First-principles data

When F4̄3m InP (110) with an I4/mmm CaO₂ (001) overlayer is calculated with r2SCAN+rVV10, the separation work is 1.16 J m-2, the minimum distance across the interface d_min is 1.56 Å and the interface dipole is -0.677 eV.
When I4̄2d AgGaS₂ (103) with an I4̄2d AgGaSe₂ (103) overlayer is calculated with r2SCAN+rVV10, the separation work is 1.37 J m-2, the minimum distance across the interface d_min is 2.29 Å and the interface dipole is -0.617 eV.
When I-42d CuAlSe2(110) on F-43m BeTe(110) is calculated with r2SCAN+rVV10, the separation work is 1.16 J m-2, the minimum distance across the interface d_min is 2.21 Å and the interface dipole is 0.123 eV.
We ran r2SCAN+rVV10 on Fm3̄m MgO (100) with a Fm3̄m LaBi (100) overlayer (remark: this method failed a lab check: work of separation) and found that its separation work is 0.465 J m-2.
When Pmn2₁ Te₂SO₇ (010) with a P4₂/mnm GeO₂ (100) overlayer is calculated with r2SCAN+rVV10, the separation work is 0.286 J m-2, the minimum distance across the interface d_min is 2.12 Å and the interface dipole is 1.39 eV.
When P4₂/ncm AuI (001) with a Pm3̄m SrTiO₃ (100) overlayer is calculated with r2SCAN+rVV10, the separation work is 0.352 J m-2, the minimum distance across the interface d_min is 3.01 Å and the interface dipole is -0.755 eV.
We ran r2SCAN+rVV10 on Im3̄m Na (100) with a Fm3̄m VN (100) overlayer and found that its separation work is 0.729 J m-2, its minimum distance across the interface d_min is 2.41 Å and its contact potential difference is 1.04 eV.
When Cmcm NbB (111) with a Fm3̄m Al (111) overlayer is calculated with r2SCAN+rVV10, the separation work is 3.28 J m-2, the minimum distance across the interface d_min is 2.20 Å and the contact potential difference is -0.0942 eV.
We ran r2SCAN+rVV10 on P4mm BaTiO₃ (100) with a F4̄3m CdS (110) overlayer and found that its separation work is 0.797 J m-2, its minimum distance across the interface d_min is 2.38 Å and its interface dipole is 0.811 eV.
When Fd3̄m HfMo₂ (111) with a Fm3̄m Cu (111) overlayer, lattice match 2 is calculated with r2SCAN+rVV10, the separation work is 3.96 J m-2, the minimum distance across the interface d_min is 2.52 Å and the contact potential difference is 0.126 eV.
When I4/mmm Pt₂Si (112) with a Fm3̄m Pd (100) overlayer is calculated with r2SCAN+rVV10, the separation work is 3.59 J m-2, the minimum distance across the interface d_min is 2.25 Å and the contact potential difference is -0.125 eV.
We ran r2SCAN+rVV10 on P42/mnm SnO2(100) on P-3m1 HfS2(0001), fit 2 and found that its separation work is 0.282 J m-2, its minimum distance across the interface d_min is 3.05 Å and its interface dipole is 0.352 eV.